First-principles data

| Compound | Space group | Method | Calculated band gap [eV] | measured |
|---|---|---|---|---|
| bismuth selenobromide | Pnma, no. 62 | an optimally tuned hybrid with spin-orbit coupling | 1.9 | optical gap 1.5 eV (light polarised E parallel to c) |